| crystal | case | method | remark | result |
|---|---|---|---|---|
| Sn-doped polar orthorhombic Hf0.5Zr0.5O2 (Pca2₁) with Sn on 6.25% of cation sites | (111) film at +2% biaxial strain, one quasi-random Hf15Zr15Sn2O64 cell | r²SCAN | not checked against measurements | ⟨ε^S⟩, static relative permittivity 26.2; film k value (static, out-of-plane, fixed strain) 24.5; average ion-clamped dielectric constant ε∞ 4.82; static dielectric constant for E ∥ a (long axis), clamped cell 20.3; static dielectric tensor component ε22 at constant strain 28.5; static dielectric constant along the polar c axis at fixed strain 29.8 |
| Ge-doped polar orthorhombic Hf0.75Zr0.25O2 (Pca2₁) with Ge on 6.25% of cation sites | stress-free, one quasi-random Hf23Zr7Ge2O64 cell | r²SCAN | - | ⟨ε^S⟩, static relative permittivity 24.5; static dielectric constant for E ∥ a (long axis), clamped cell 19.4; static dielectric tensor component ε22 at constant strain 27.5; static dielectric constant along the polar c axis at fixed strain 26.5 |
| Mg-doped tetragonal (P42/nmc) HfO2 with Mg on 6.25% of cation sites and compensating vacancies on 3.12% of O sites | clamped to the polar phase's (001) plane at -2% biaxial strain, in its own lowest orientation, one quasi-random Hf30Mg2O62 cell | r²SCAN | the same calculation in r2SCAN+rVV10 missed its lab check; the tetragonal cell is distorted, and is tetragonal only on average | ⟨ε^S⟩, static relative permittivity 30.6; mechanically clamped static dielectric constant in the film's thickness direction, with the fourfold axis in that direction 19.2; lowest eigenvalue of the clamped static dielectric tensor 19.1; intermediate principal static κ at fixed strain 32.4; largest principal static εr at constant strain 40.4 |
| a (101) superlattice of rutile TiO2 and SnO2 | 1 and 3 cation planes in turn, stress-free, space group Pc, the ideal rutile cell's axes, single domain at 0 K and fixed strain | GGA-PBEsol | the same calculation in r2SCAN+rVV10 missed its lab check; undoped rutile TiO2 comes out much too soft | average total (electronic + ionic) dielectric constant 22.2; ε⊥(ω = 0) normal to the layers 15.4; static εr (E ∥ a) 21.2; static permittivity εb 29.2; static permittivity εc 16.2 |